{"formula": "α-quartz silicon(IV) oxide", "xc": "PET-MAD-S 1.6 (machine-learned potential)", "lowest optical-branch frequency at the BZ center (negative for an imaginary mode) [cm-1]": 125.7}
{"formula": "wurtzite indium mononitride", "sg": "P6₃mc, No. 186", "xc": "SevenNet-l3i5+D3(BJ) (machine-learned potential)", "lowest optical-branch frequency at the BZ center (negative for an imaginary mode) [cm-1]": 84.71}
{"formula": "orthorhombic YAl₂N₃ (yttrium aluminum nitride)", "sg": "Immm, No. 71", "case": "on the lattice of YSc2N3", "xc": "PET-OMAD-S (machine-learned potential)", "lowest optical-branch frequency at the BZ center (negative for an imaginary mode) [cm-1]": -306.2}
{"formula": "orthorhombic dipotassium trisulfide (K₂S₃)", "sg": "Cmc2₁, No. 36", "case": "+3% biaxial strain in the (001) plane, other dimensions held", "xc": "GGA-PBEsol", "lowest optical-branch frequency at the BZ center (negative for an imaginary mode) [cm-1]": 59.80, "mean electronic dielectric constant ε_∞": 4.159, "polarization-averaged long-wavelength refractive index": 2.039}